trigonal Al2Ta3TiC2 [P3m1] | r²SCAN | CIE L*: 72 | a*: 5 | CIELAB yellow-blue coordinate b*: 1 | chroma in the CIE L*a*b* colour space: 5
FrLuMnSe3 [Cmcm] | r²SCAN | Néel point: 113 K | magnetic transition temperature (MFA): 254 K | Curie–Weiss temperature: -314 K | magnon band width: 30 meV | maximum magnon velocity: 19 km s⁻¹
tetragonal Pd4LaS2 [P42/mnm] | r²SCAN | average QTAIM charge of La: 1.72 e | average QTAIM charge of Pd: -0.05 e | average QTAIM charge of S: -0.76 e
orthorhombic VBaSe3 [Cmc21] | r2SCAN+rVV10 | site-projected magnetic moment of V: 1.13 Bohr magnetons
orthorhombic Cr2O9P2 [Pnma] | r2SCAN+U | theoretical band gap Eg of the nonmetallic spin channel: 3.18 eV
tetragonal VSrHO2 [P4/mmm] | r2SCAN shifted to the HSE06 gap | n(E ⊥ c) at 589 nm: 2.31 | nc(589 nm): 2.23
tetragonal PuBrF [P4/nmm] | r2SCAN+U | average atomic basin volume of plutonium from Bader analysis: 21.9 Å3 | average atomic basin volume of bromine from Bader analysis: 30.6 Å3 | average atomic basin volume of fluorine from Bader analysis: 12.5 Å3
orthorhombic Rh5CoTi6 [Cmmm] | r²SCAN | shortest Ti–Co bond length: 2.64 Å | shortest Ti–Rh bond length: 2.64 Å